DFT-r2SCAN gives CaAgIn3 (P21/m) a V<sub>zz</sub> at the Ca nucleus of 1.10 ×10²¹ V/m², an asymmetry parameter of the electric field gradient at Ca of 0.37, an unsigned quadrupole coupling constant (QCC) of Ca of 1.08 MHz, a frequency of the uppermost Ca NQR line of 0.229 MHz, a V<sub>zz</sub> at the Ag nucleus of -1.54 ×10²¹ V/m² and an asymmetry parameter of the electric field gradient at Ag of 0.20. DFT-r2SCAN gives Li3LaAs2 (P-3m1) a V<sub>zz</sub> at the La nucleus of -1.61 ×10²¹ V/m², an asymmetry parameter of the electric field gradient at La of 0.00, an unsigned quadrupole coupling constant (QCC) of La of 8.02 MHz, a frequency of the uppermost La NQR line of 1.72 MHz, a V<sub>zz</sub> at the As nucleus of 0.98 ×10²¹ V/m² and an asymmetry parameter of the electric field gradient at As of 0.00. r2SCAN+rVV10 predicts that CsTlAsH (P3m1) has a V<sub>zz</sub> at the As nucleus of 20.5 ×10²¹ V/m², an asymmetry parameter of the electric field gradient at As of 0.00, an unsigned quadrupole coupling constant (QCC) of As of 154 MHz, a frequency of the uppermost As NQR line of 77.2 MHz, a V<sub>zz</sub> at the H nucleus of 1.31 ×10²¹ V/m² and an asymmetry parameter of the electric field gradient at H of 0.00. r2SCAN+rVV10 gives PtIBr<sub>3</sub> (Cc) a V<sub>zz</sub> at the I nucleus of 108 ×10²¹ V/m², an asymmetry parameter of the electric field gradient at I of 0.15, an unsigned quadrupole coupling constant (QCC) of I of 1793 MHz and a frequency of the uppermost I NQR line of 536 MHz. r2SCAN+U predicts that Ra<sub>2</sub>NiNpO<sub>6</sub> (Fm-3m) has a V<sub>zz</sub> at the Ra nucleus of 0.00 ×10²¹ V/m², a V<sub>zz</sub> at the Ni nucleus of 0.00 ×10²¹ V/m², a V<sub>zz</sub> at the Np nucleus of 0.00 ×10²¹ V/m², a V<sub>zz</sub> at the O nucleus of 4.83 ×10²¹ V/m², an asymmetry parameter of the electric field gradient at O of 0.00 and an unsigned quadrupole coupling constant (QCC) of O of 2.99 MHz. DFT-r2SCAN gives Ba<sub>2</sub>AgZn<sub>4</sub>Al<sub>3</sub> (P-4m2) a V<sub>zz</sub> at the Ba nucleus of -3.70 ×10²¹ V/m², an asymmetry parameter of the electric field gradient at Ba of 0.15, an unsigned quadrupole coupling constant (QCC) of Ba of 21.1 MHz, a frequency of the uppermost Ba NQR line of 10.6 MHz, a V<sub>zz</sub> at the Ag nucleus of 12.3 ×10²¹ V/m² and an asymmetry parameter of the electric field gradient at Ag of 0.00. r2SCAN+U predicts that LiTl<sub>3</sub>Mn<sub>2</sub>Cl<sub>9</sub> (P-3m1) has a V<sub>zz</sub> at the Li nucleus of -0.01 ×10²¹ V/m², a V<sub>zz</sub> at the Mn nucleus of 0.40 ×10²¹ V/m², an asymmetry parameter of the electric field gradient at Mn of 0.00, an unsigned quadrupole coupling constant (QCC) of Mn of 3.16 MHz and a frequency of the uppermost Mn NQR line of 0.947 MHz. DFT-r2SCAN predicts that Rb<sub>2</sub>Au<sub>3</sub>Sn<sub>2</sub> (P2<sub>1</sub>/c) has a V<sub>zz</sub> at the Rb nucleus of 2.48 ×10²¹ V/m², an asymmetry parameter of the electric field gradient at Rb of 0.76, an unsigned quadrupole coupling constant (QCC) of Rb of 8.01 MHz, a frequency of the uppermost Rb NQR line of 4.37 MHz, a V<sub>zz</sub> at the Sn nucleus of -13.9 ×10²¹ V/m² and an asymmetry parameter of the electric field gradient at Sn of 0.80. DFT-r2SCAN gives Ba<sub>3</sub>Pd<sub>7</sub>In<sub>2</sub> (R-3m) a V<sub>zz</sub> at the In nucleus of -13.8 ×10²¹ V/m², an asymmetry parameter of the electric field gradient at In of 0.00, an unsigned quadrupole coupling constant (QCC) of In of 258 MHz and a frequency of the uppermost In NQR line of 43.0 MHz. DFT-r2SCAN gives YTaB<sub>4</sub> (P6/mmm) a V<sub>zz</sub> at the Y nucleus of -0.85 ×10²¹ V/m², an asymmetry parameter of the electric field gradient at Y of 0.00, a V<sub>zz</sub> at the Ta nucleus of 3.87 ×10²¹ V/m², an asymmetry parameter of the electric field gradient at Ta of 0.00, an unsigned quadrupole coupling constant (QCC) of Ta of 297 MHz and a frequency of the uppermost Ta NQR line of 63.6 MHz. r2SCAN+U predicts that La<sub>2</sub>NiSnO<sub>6</sub> (R-3) has a V<sub>zz</sub> at the La nucleus of 14.7 ×10²¹ V/m², an asymmetry parameter of the electric field gradient at La of 0.00, an unsigned quadrupole coupling constant (QCC) of La of 73.2 MHz, a frequency of the uppermost La NQR line of 15.7 MHz, a V<sub>zz</sub> at the Ni nucleus of 0.104 ×10²¹ V/m² and an asymmetry parameter of the electric field gradient at Ni of 0.27. DFT-r2SCAN gives Ti<sub>3</sub>MnAl<sub>2</sub> (Cmmm) a V<sub>zz</sub> at the Mn nucleus of -0.44 ×10²¹ V/m², an asymmetry parameter of the electric field gradient at Mn of 0.99, an unsigned quadrupole coupling constant (QCC) of Mn of 3.53 MHz and a frequency of the uppermost Mn NQR line of 0.935 MHz. DFT-r2SCAN gives Tl2EuP4O12 (#82) a V<sub>zz</sub> at the P nucleus of -8.11 ×10²¹ V/m² and an asymmetry parameter of the electric field gradient at P of 0.59. DFT-r2SCAN predicts that Y<sub>3</sub>Mg<sub>3</sub>RhGa<sub>2</sub> (P-62m) has a V<sub>zz</sub> at the Y nucleus of -4.33 ×10²¹ V/m², an asymmetry parameter of the electric field gradient at Y of 0.77, a V<sub>zz</sub> at the Mg nucleus of -0.32 ×10²¹ V/m², an asymmetry parameter of the electric field gradient at Mg of 0.61, an unsigned quadrupole coupling constant (QCC) of Mg of 1.56 MHz and a frequency of the uppermost Mg NQR line of 0.441 MHz. DFT-r2SCAN predicts that TiV2Re3 (P4/mmm) has a V<sub>zz</sub> at the Ti nucleus of 0.54 ×10²¹ V/m², an asymmetry parameter of the electric field gradient at Ti of 0.00, an unsigned quadrupole coupling constant (QCC) of Ti of 3.20 MHz, a frequency of the uppermost Ti NQR line of 0.685 MHz, a V<sub>zz</sub> at the V nucleus of -0.43 ×10²¹ V/m² and an asymmetry parameter of the electric field gradient at V of 0.00. DFT-r2SCAN gives PtO(PO4) (C2/c) a V<sub>zz</sub> at the P nucleus of 0.41 ×10²¹ V/m² and an asymmetry parameter of the electric field gradient at P of 0.24.